* aqueous cleavage of the Si-O bond of Si(OH)3-OGe(OH)3 (a cluster model of SiGe's oxide) by HF with HCl, 3 further explicit waters, etchant at 1 mol/L, its parts already together, associative path: PBE0-D3(BJ)/SMD//B3LYP-D4 (remark: this method missed its lab check; the change with temperature is unreliable) per-bond log10 TST rate (rate in s⁻¹) for 1 M preassociated etchant at T = 80 °C 2.8